First-principles data

BaSrMg2SeS3 (Pmm2) by WC (remark: doubtful: it includes the strain energy of another functional's geometry) -> mixing energy relative to Ba2Mg2SeS3 and Sr2Mg2SeS3 in the Pmm2 structure 9.453 meV atom⁻¹